{"compound": "hexagonal GdNiAl", "space_group": "P-62m, #189", "method": "r2SCAN meta-GGA", "volume dependence of the magnetic moment, ∂ln m/∂ln V": 0.13, "modulus of hydrostatic compression [GPa]": 93.0}
{"compound": "orthorhombic GdIn", "space_group": "Pmmm, #47", "method": "r2SCAN meta-GGA", "volume dependence of the magnetic moment, ∂ln m/∂ln V": 0.06, "modulus of hydrostatic compression [GPa]": 57.1}